{"formula": "P21/c monoclinic phase of ZrO2 with Sn dopants occupying 6.25% of cation sites", "case": "film constrained in plane to the (111) net of the polar phase, biaxially strained by -2%, own lowest-energy orientation, alloy modeled by one Zr30Sn2O64 SQS", "xc": "r²SCAN", "remark": "not checked against measurements; the monoclinic phase is strongly distorted", "shortest axis of the pseudocubic unit cell [Å]": 5.073, "intermediate pseudo-cubic cell parameter [Å]": 5.183, "longest pseudocubic lattice parameter [Å]": 5.389}
{"formula": "La-doped Pbcn HfO2 (6.25 cat.% La) with compensating O vacancies on 1.56% of O sites", "case": "film constrained in plane to the (001) net of the polar phase, biaxially strained by -3%, own lowest-energy orientation, alloy modeled by one Hf30La2O63 SQS", "xc": "GGA-PBEsol", "remark": "not checked against measurements", "shortest axis of the pseudocubic unit cell [Å]": 4.892, "intermediate pseudo-cubic cell parameter [Å]": 5.101, "longest pseudocubic lattice parameter [Å]": 5.769}
{"formula": "ZrO2 in space group Pca2₁ (No. 29)", "case": "in-plane cell vectors of the polar phase's (101) plane scaled by +1% biaxial strain, own orientation of lowest energy", "xc": "r2SCAN+rVV10", "remark": "not checked against measurements", "shortest axis of the pseudocubic unit cell [Å]": 5.073, "intermediate pseudo-cubic cell parameter [Å]": 5.111, "longest pseudocubic lattice parameter [Å]": 5.292}
{"formula": "polar orthorhombic (Pca21) ZrO2 with Sr on 6.25% of the cation sites and compensating vacancies on 3.12% of the O sites", "case": "film constrained in plane to the (001) net of the polar phase, biaxially strained by -2%, own lowest-energy orientation, alloy modeled by one Zr30Sr2O62 SQS", "xc": "r2SCAN+rVV10", "remark": "not checked against measurements", "shortest axis of the pseudocubic unit cell [Å]": 4.965, "intermediate pseudo-cubic cell parameter [Å]": 5.188, "longest pseudocubic lattice parameter [Å]": 5.319}
{"formula": "m-phase ZrO2 (P21/c) containing barium at 3.12% and tungsten at 3.12% of all cations", "case": "zero pressure, one Zr30BaWO64 SQS", "xc": "r²SCAN", "remark": "not checked against measurements", "shortest axis of the pseudocubic unit cell [Å]": 5.175, "intermediate pseudo-cubic cell parameter [Å]": 5.248, "longest pseudocubic lattice parameter [Å]": 5.324}
{"formula": "polar orthorhombic (Pca21) ZrO2 with Ga on 6.25% of the cation sites and compensating vacancies on 1.56% of the O sites", "case": "clamped to the polar phase's (001) plane at +1% biaxial strain, in its own lowest orientation, one quasi-random Zr30Ga2O63 cell", "xc": "GGA-PBEsol", "remark": "not checked against measurements", "shortest axis of the pseudocubic unit cell [Å]": 5.015, "intermediate pseudo-cubic cell parameter [Å]": 5.091, "longest pseudocubic lattice parameter [Å]": 5.300}
{"formula": "HfO2 + 6.25 at.% Gd (cation basis), orthorhombic Pbca, antipolar, with 1.56% of O sites empty to balance the dopant charge", "case": "film constrained in plane to the (111) net of the polar phase, biaxially strained by 0%, own lowest-energy orientation, alloy modeled by one Hf30Gd2O63 SQS", "xc": "GGA-PBEsol", "remark": "not checked against measurements", "shortest axis of the pseudocubic unit cell [Å]": 5.042, "intermediate pseudo-cubic cell parameter [Å]": 5.073, "longest pseudocubic lattice parameter [Å]": 5.227}
{"formula": "Ge/Sn-codoped ZrO2 in the antipolar Pbca phase, 3.12 cation% Ge and 3.12 cation% Sn", "case": "zero pressure, one Zr30GeSnO64 SQS", "xc": "r²SCAN", "remark": "not checked against measurements", "shortest axis of the pseudocubic unit cell [Å]": 5.040, "intermediate pseudo-cubic cell parameter [Å]": 5.088, "longest pseudocubic lattice parameter [Å]": 5.251}
{"formula": "ZrO2 + 12.5 at.% Gd (cation basis), orthorhombic Pbca, antipolar, with 3.12% of O sites empty to balance the dopant charge", "case": "film constrained in plane to the (111) net of the polar phase, biaxially strained by -2%, own lowest-energy orientation, alloy modeled by one Zr28Gd4O62 SQS", "xc": "LDA", "remark": "not checked against measurements", "shortest axis of the pseudocubic unit cell [Å]": 5.050, "intermediate pseudo-cubic cell parameter [Å]": 5.079, "longest pseudocubic lattice parameter [Å]": 5.150}
{"formula": "m-phase HfO2 (P21/c) containing aluminum at 12.5% and molybdenum at 6.25% of all cations", "case": "zero pressure, one Hf26Al4Mo2O64 SQS", "xc": "GGA-PBEsol", "remark": "not checked against measurements", "shortest axis of the pseudocubic unit cell [Å]": 5.052, "intermediate pseudo-cubic cell parameter [Å]": 5.092, "longest pseudocubic lattice parameter [Å]": 5.283}
{"formula": "non-polar orthorhombic (Pbcn) HfO2 with Ca on 3.12% of the cation sites and Nb on 6.25% of the cation sites", "case": "stress-free, one quasi-random Hf29Nb2CaO64 cell", "xc": "GGA-PBEsol", "remark": "not checked against measurements", "shortest axis of the pseudocubic unit cell [Å]": 4.904, "intermediate pseudo-cubic cell parameter [Å]": 5.200, "longest pseudocubic lattice parameter [Å]": 5.724}
{"formula": "monoclinic P21/c Hf0.5Zr0.5O2 with 3.12% anion-site N doping and 1.56% of O sites vacant for charge compensation", "case": "film constrained in plane to the (001) net of the polar phase, biaxially strained by -2%, own lowest-energy orientation, alloy modeled by one Hf16Zr16O61N2 SQS", "xc": "LDA", "remark": "not checked against measurements", "shortest axis of the pseudocubic unit cell [Å]": 4.899, "intermediate pseudo-cubic cell parameter [Å]": 5.090, "longest pseudocubic lattice parameter [Å]": 5.323}